Computed values

When BaPdZnIn (space group R3m) is calculated with r²SCAN, the resistivity times mean free path along worst axis is 62.4 ×10⁻¹⁶ Ω m². We ran r²SCAN on Hf$_{3}$Co$_{8}$Zn (space group R3m) and found that its resistivity times mean free path along worst axis is 17.7 ×10⁻¹⁶ Ω m² and its spin polarisation of current is 58 %. When PaPt$_{6}$In (space group P4/mmm) is calculated with r²SCAN, the resistivity times mean free path along worst axis is 213 ×10⁻¹⁶ Ω m². We ran r²SCAN on Sc2Au8Zn (space group Immm) and found that its resistivity times mean free path along worst axis is 22.8 ×10⁻¹⁶ Ω m². We ran r²SCAN on LaAlSn (space group I4$_{1}$md) and found that its resistivity times mean free path along worst axis is 138 ×10⁻¹⁶ Ω m². When CaPtAl$_{2}$Si (space group I4mm) is calculated with r²SCAN, the resistivity times mean free path along worst axis is 23.5 ×10⁻¹⁶ Ω m². When YCoAl$_{2}$ (space group Cmcm) is calculated with r²SCAN, the resistivity times mean free path along worst axis is 19.4 ×10⁻¹⁶ Ω m². When ScTaB$_{4}$ (space group Immm) is calculated with r²SCAN, the resistivity times mean free path along worst axis is 21.4 ×10⁻¹⁶ Ω m². When Rb$_{2}$IrNb$_{3}$O$_{12}$ (space group R$\bar{3}$m) is calculated with r²SCAN, the resistivity times mean free path along worst axis is 141 ×10⁻¹⁶ Ω m² and the spin polarisation of current is 100 %. We ran r²SCAN on YNi2Sb2 (space group P4/nmm) and found that its resistivity times mean free path along worst axis is 26.6 ×10⁻¹⁶ Ω m². When Na2AgSnCl6 (space group R3) is calculated with r2SCAN+rVV10, the resistivity times mean free path along worst axis is 69.7 ×10⁻¹⁶ Ω m². We ran r²SCAN on Co$_{6}$AlGe (space group P4/mmm) and found that its resistivity times mean free path along worst axis is 11.9 ×10⁻¹⁶ Ω m² and its spin polarisation of current is 91 %. When TaTcSi (space group P$\bar{6}$2m) is calculated with r²SCAN, the resistivity times mean free path along worst axis is 20.0 ×10⁻¹⁶ Ω m². When Ta3W5 (space group P4/mmm) is calculated with r²SCAN, the resistivity times mean free path along worst axis is 15.0 ×10⁻¹⁶ Ω m². We ran r²SCAN on Ba$_{2}$Au$_{3}$P (space group Pmm2) and found that its resistivity times mean free path along worst axis is 48.9 ×10⁻¹⁶ Ω m². We ran r²SCAN on MgRuGe$_{4}$ (space group I4/mcm) and found that its resistivity times mean free path along worst axis is 120 ×10⁻¹⁶ Ω m². When CaAuIn$_{4}$ (space group Pmma) is calculated with r²SCAN, the resistivity times mean free path along worst axis is 18.9 ×10⁻¹⁶ Ω m². We ran r²SCAN on Pt$_{3}$Ge (space group Imma) and found that its resistivity times mean free path along worst axis is 61.0 ×10⁻¹⁶ Ω m². When CeSi5 (space group Immm) is calculated with r²SCAN, the resistivity times mean free path along worst axis is 17.8 ×10⁻¹⁶ Ω m² and the spin polarisation of current is -18 %. We ran r²SCAN on LaIrSiP (space group P4/nmm) and found that its resistivity times mean free path along worst axis is 23.6 ×10⁻¹⁶ Ω m². When ScNb2Rh9 (space group P4/mmm) is calculated with r²SCAN, the resistivity times mean free path along worst axis is 11.8 ×10⁻¹⁶ Ω m². When LaYBi (space group I4/mmm) is calculated with r2SCAN+rVV10, the resistivity times mean free path along worst axis is 49.3 ×10⁻¹⁶ Ω m² and the spin polarisation of current is 8 %. When Hf$_{2}$IrPt (space group Cmcm) is calculated with r²SCAN, the resistivity times mean free path along worst axis is 57.3 ×10⁻¹⁶ Ω m². When GdCuAs$_{2}$ (space group P4/nmm) is calculated with r²SCAN, the resistivity times mean free path along worst axis is 753 ×10⁻¹⁶ Ω m².